{"compound": "TlCl(110) with a CuGaSe2(110) overlayer", "method": "r²SCAN+rVV10 with HSE06 band edges", "ΔEv (CuGaSe2 relative to TlCl) [eV]": 1.67, "ΔEc (CuGaSe2 relative to TlCl) [eV]": 0.773}
{"compound": "P-4m2 InGaAs2(100) [zincblende (110)] on F-43m SiC(100)", "method": "r²SCAN+rVV10 with HSE06 band edges", "ΔEv (InGaAs2 relative to SiC) [eV]": 1.03, "ΔEc (InGaAs2 relative to SiC) [eV]": -0.633}
{"compound": "P63mc CdSe(10-10) on Fm-3m MgO(100)", "method": "r²SCAN+rVV10 with HSE06 band edges", "ΔEv (CdSe relative to MgO) [eV]": 0.931, "ΔEc (CdSe relative to MgO) [eV]": -4.30}
{"compound": "Si(100) with a Tb2O2Te(101) overlayer, lattice match 4", "method": "r²SCAN+rVV10 with HSE06 band edges", "remark": "4f levels left out", "ΔEv (Tb2O2Te relative to Si) [eV]": -0.846, "ΔEc (Tb2O2Te relative to Si) [eV]": -0.197}
{"compound": "AgInTe2(001) with a TmN(100) overlayer", "method": "r²SCAN+rVV10 with HSE06 band edges", "remark": "4f levels left out", "ΔEv (TmN relative to AgInTe2) [eV]": -0.119, "ΔEc (TmN relative to AgInTe2) [eV]": 0.0192}
{"compound": "P63/mmc InGaO3(0001) on P-4m2 Si3Ge(110) [diamond structure (100)]", "method": "r²SCAN+rVV10 with HSE06 band edges", "ΔEv (InGaO3 relative to Si3Ge) [eV]": -3.79, "ΔEc (InGaO3 relative to Si3Ge) [eV]": -1.32}
{"compound": "InP(110) with a ScTaO4(110) overlayer", "method": "r²SCAN+rVV10 with HSE06 band edges", "ΔEv (ScTaO4 relative to InP) [eV]": -2.86, "ΔEc (ScTaO4 relative to InP) [eV]": 1.55}
{"compound": "P63/mmc InSe(0001) on F-43m BN(110)", "method": "r²SCAN+rVV10 with HSE06 band edges", "ΔEv (InSe relative to BN) [eV]": 2.08, "ΔEc (InSe relative to BN) [eV]": -2.59}